formula, symmetry, theory, result
Mg6GaGe2, Immm, DFT (r2SCAN), interband ε2 at 3 eV 43; interband ε2 at 5 eV 5.5
Mg2Pt5Sb, Pbam, DFT (r2SCAN), interband ε2 at 3 eV 12; interband ε2 at 5 eV 6.6
Sc6NiBi2, P-62m, DFT (r2SCAN), interband ε2 at 3 eV 12; interband ε2 at 5 eV 9.2
Ba2IrPtSn4, Amm2, DFT (r2SCAN), interband ε2 at 0.5 eV 37; interband ε2 at 0.75 eV 29; interband ε2 at 1 eV 18; interband ε2 at 1.25 eV 13; interband ε2 at 1.5 eV 11; interband ε2 at 2 eV 12
La3Rh3Ga8, C2/m, DFT (r2SCAN), interband ε2 at 3 eV 14; interband ε2 at 5 eV 9.0
LaSnBi, Cmcm, r²SCAN+rVV10, interband ε2 at 0.5 eV 62; interband ε2 at 0.75 eV 31; interband ε2 at 1 eV 23; interband ε2 at 1.25 eV 19; interband ε2 at 1.5 eV 16; interband ε2 at 2 eV 13
TiTaW6, P4/mmm, DFT (r2SCAN), interband ε2 at 3 eV 19; interband ε2 at 5 eV 19
Ca2AgZn3, Fmmm, DFT (r2SCAN), interband ε2 at 3 eV 4.1; interband ε2 at 5 eV 4.6